Simulation summary

| Formula | Functional | Remark | 200 °C forward rate constant, log10(k/s⁻¹) | 300 °C forward rate constant, log10(k/s⁻¹) | 400 °C forward rate constant, log10(k/s⁻¹) | log10 of the site-normalized backward rate constant in s⁻¹ at unit coverages, 300 °C |
|---|---|---|---|---|---|---|
| CH_ad → C_ad + H_ad on the (100) surface of Rh | harmonic transition-state theory on rev-vdW-DF2 | this method missed its lab check on barriers | 7.6 | 8.6 | 9.3 | 5.8 |